Computed values

| Formula | Space group | System | Theory | Volume strain ε_V [%] |
|---|---|---|---|---|
| Hf2WMo3N6 | P3m1 | at 4 GPa | r2SCAN | -1.196 |
| CsLuMn2O6 | P-6m2 | at 3 GPa | PBE | -3.340 |